Simulation summary

DD-PBE0 on HSE06 geometries predicts that N on O's site next to Sn on Si's site in α-quartz SiO2 in P3221 (charge 0, spin 1/2, about C1 symmetry) has a total nitrogen spin population of 0.93 electrons, a total oxygen spin population of 0.06 electrons, a total silicon spin population of 0.01 electrons and a total tin spin population of 0.00 electrons.
B3LYP-D4/C-PCM predicts that the second intermediate in the aqueous cleavage of the Si-N bond of Si(OH)2-NH in the ring Si(OH)2NH(SiH2NH) (a cluster model of silicon nitride) by acid hydrolysis with H3O⁺ (3 further explicit waters, etchant at 1 mol/L, associative path; at this point: adduct) has a Si–N_LG distance (LG: leaving group) of 2.063 Å.
PBEsol gives polar orthorhombic HfO₂ (space group 29) with cation-site Y at 12.5% and compensating O vacancies on 3.12% of the O sublattice (zero external stress, one Hf₂₈Y₄O₆₂ SQS supercell, one domain, index 1 for the long axis and 3 for the polar axis, pointing along P relative to fluorite) (remark: not checked against measurements) an elastic stiffness coefficient c44 (Voigt notation) of 74 GPa, an elastic stiffness coefficient c55 (Voigt notation) of 55 GPa and an elastic stiffness coefficient c66 (Voigt notation) of 100 GPa.
PBEsol gives the band of the antisymmetric C-H stretch of CH3 bonded to N (the lower in wavenumber of 2 such; one mode per cell) at the reacting site after the step N-H* + SiMe2(NMe2)2 → N-SiMe(NMe2)2* + CH4 on β-Si3N4(0001) with 6.0 NH2 and 6.0 NH per nm² (1.5 nm² cell) (remark: the product may have lower forms) a mean length of the bonds involved in the stretch of 1.111 Å.
r2SCAN+rVV10 gives Ti(OtBu)4 adsorbed on bare Cu(111) (adsorbed as the whole molecule, 0.67 per square nanometre) an adsorbate charge state from Bader charge analysis (net charge, electron gain negative) of -0.08 e and a work function change upon adsorption of -0.63 eV.
LDA gives (Al, Y)-codoped Hf₀.₅Zr₀.₅O₂ in the antipolar Pbca structure (6.25% and 6.25% cation substitution, respectively, with compensating vacancies at 3.12% of O sites) (zero stress, one Hf₁₄Zr₁₄Al₂Y₂O₆₂ special quasirandom structure (SQS)) (remark: not checked against measurements) a shortest axis of the pseudocubic unit cell of 4.992 Å, a middle pseudocubic lattice parameter of 5.019 Å and a largest pseudocubic lattice parameter of 5.150 Å.
r2SCAN-D4/SMD//B3LYP-D4 gives the aqueous silicon oxynitride etch step in which water breaks the Si-N bond of the model cluster Si(OSiH₃)(NH₂)₂-NHSiH₃ with the help of H₃PO₄ (explicit solvation by 3 further H2O, 1 mol dm⁻³ etchant, by an associative mechanism) (remark: this method missed its lab check) a relative Gibbs energy of the pre-reactive complex (25 °C, separated reactants as zero) of -3.6 kJ/mol, a free energy of intermediate 1 (adduct) at 25 °C with respect to the separated reactants of -24.0 kJ/mol, a Gibbs energy ΔG at 25 °C of transition state 2 (2 hydrogen transfers) referenced to infinitely separated reactants of -23.2 kJ/mol, a ΔG of the second intermediate vs. separated reactants (adduct, 25 °C) of -54.7 kJ/mol, a Gibbs free energy of TS3 (Si-O bond formation) relative to the separated reactants at 25 °C of -6.6 kJ/mol and a relative Gibbs energy of intermediate 3 (adduct, 25 °C, separated reactants = 0) of -43.4 kJ/mol.
harmonic transition-state theory on optB88-vdW//rev-vdW-DF2 predicts that the reaction Al(Me-amd)(CH3)* → Al(Me-amd)* + CH3* on Ru(10-15) (Me-amd: N,N'-dimethylacetamidinate) (remark: the same calculation in rev-vdW-DF2 missed its lab check on barriers) has a log10(k_f/s⁻¹) at 200 °C of 12.6, a log10(k_f/s⁻¹) at 300 °C of 12.6, a log10(k_f/s⁻¹) at 400 °C of 12.6 and a log10 of the reverse rate coefficient in s⁻¹ per surface site at 300 °C, for unit coverages of the reacting species of 9.4.
r2SCAN predicts that an O atom (bonded to 3 In; 3.86 Å from the defect) at an O vacancy holding one H (charge -1; as H on metal; the missing O was bonded to 3 In; nearest metals In at 1.4 Å, In at 1.9 Å, In at 2.3 Å, In at 3.1 Å and In at 3.8 Å) in amorphous In2O3 (remark: not checked against measurements; a learned potential made the glass; metals trap two of the electrons, and in HSE06 such forms are almost never as stable as charge +1; without the cell's charged background, about 0.2 eV higher per unit of positive charge; with the core hole its sign may differ) has an O 1s binding energy shift in the initial-state approximation, relative to the O mean in the pristine film of -0.13 eV and an initial-state ΔBE(O 1s) vs. the same atom without the defect of -0.04 eV.
r2SCAN gives the Σ11 (110)/(-7 -7 12)[1-10] asymmetric tilt grain boundary in bcc Mo a largest interstitial site radius, taken to the nearest atomic centre rather than the atom's surface of 2.14 Å.
r2SCAN predicts that an O atom (bonded to 1 In and 3 Zn; 3.71 Å from the defect) at an O vacancy (charge 0; the missing O was bonded to 2 In and 1 Ga; nearest metals Ga at 1.5 Å, In at 1.8 Å, In at 2.5 Å, Ga at 3.4 Å and Zn at 3.5 Å) in amorphous oxide with a metal composition of In:Ga:Zn = 3:1:2 (remark: not checked against measurements; a learned potential made the glass; with the core hole its sign may differ) has an O 1s binding energy shift in the initial-state approximation, relative to the O mean in the pristine film of 0.07 eV and an initial-state ΔBE(O 1s) vs. the same atom without the defect of -0.08 eV.
LAK on r2SCAN geometries predicts that an O atom (bonded to 1 In, 1 Ga and 2 Zn; 2.74 Å from the defect) at interstitial H (charge -1; as H on metal; nearest metals Zn at 1.6 Å, Ga at 1.8 Å, In at 3.0 Å, In at 3.2 Å and Zn at 3.3 Å) in amorphous oxide with a metal composition of In:Ga:Zn = 2:1:1 (remark: such values missed their lab check; a learned potential made the glass; usually not the lowest form at this charge) has a NQCC C_Q for ¹⁷O of 2.46 MHz.
PBE0-D3(BJ)//ωB97X-D3(BJ) predicts that the appearance of Br⁺ from gaseous BBr₂I under electron impact (co-products: BBrI + 2 e⁻) (remark: not checked against measurements) has a reaction threshold energy from thermochemistry at 0 K of 15.91 eV.
LDA gives perovskite-phase SrTiO₃ with 1 magnesium and 2 tantalum co-substituted for titanium in every 4 formula units (lowest arrangement found, stress-free, space group P-1, pseudocubic axes a ≤ b ≤ c, single domain at 0 K and fixed strain) (remark: the same calculation in r2SCAN+rVV10 missed its lab check; functionals disagree over twofold along one direction; omits the quantum motion that keeps real SrTiO3 non-polar) a mean static relative permittivity of 116, an ε_a(0) of 97.3, a static dielectric constant along b of 137 and a c-axis static dielectric constant of 113.
PBEsol + non-self-consistent spin-orbit coupling on rescaled r2SCAN geometries predicts that a free-standing 0.43 nm thick (0001) film of WC in P-6m2 (3 atomic layers, both faces W-terminated) has a g(E_F), electronic density of states per atom at the Fermi level of 0.380 states/(eV atom).
r2SCAN ΔSCF on r2SCAN+rVV10 geometries gives a C atom (bonded to 3 H and C; 2.7 Å above the adsorbate-free surface's top heavy atom) of intact adsorbed AlEt3 on bare C54-phase TiSi₂(001) (θ = 0.64 nm⁻²) (remark: not checked against measurements; the thin slab distorts; the surface is metastable, as it has a lower form) a core-level C 1s binding-energy shift (relative to C bonded to 3 H and C in gaseous AlEt3, after adding the adsorbate-free surface's work function) of -1.59 eV, an initial-state part of the C 1s shift (relative to C bonded to 3 H and C in gaseous AlEt3, after adding the adsorbate-free surface's work function) of 0.87 eV and a final-state (screening) part of the C 1s shift (relative to C bonded to 3 H and C in gaseous AlEt3, after adding the adsorbate-free surface's work function) of -2.46 eV.